formula  symmetry  theory  result
CuInHfSeS2  Cmcm, No. 63  r2SCAN  mean Bader basin volume (Cu) 12.7 Å³; mean Bader basin volume (In) 27.1 Å³; mean Bader basin volume (Hf) 12.6 Å³; mean Bader basin volume (Se) 26.4 Å³; mean Bader basin volume (S) 27.1 Å³
Zn3SeS2  Cc, No. 9  r2SCAN  mean Bader basin volume (Zn) 13.6 Å³; mean Bader basin volume (Se) 29.8 Å³; mean Bader basin volume (S) 26.4 Å³